Computed values

r²SCAN predicts that BaPa(PO4)2 [C2/c] has an electric field gradient (EFG) V$_{zz}$ at barium nuclei of -9.06 ×10²¹ V/m², a η of the EFG at Ba of 0.28, a modulus of the barium nuclear quadrupole coupling e²Qq/h of 51.7 MHz, a highest pure quadrupole resonance frequency of barium of 26.2 MHz, an electric field gradient (EFG) V$_{zz}$ at phosphorus nuclei of -0.62 ×10²¹ V/m² and a η of the EFG at P of 0.68.